Simulation summary

Mo2Se3Te (space group Cm) by r²SCAN -> density of states within about 0.4 eV of the Fermi energy 0.246 states/eV per atom